Calculated properties

[HSE06+D3(BJ)] MgZnSiS₄ (space group Imma): calculated band gap = 1.37 eV
[HSE06@PBE] AlAs, film, in (101̄0) orientation,, ≈14 Å thick, As → N substitution at the outermost As sites: calculated smallest direct gap = 1.705 eV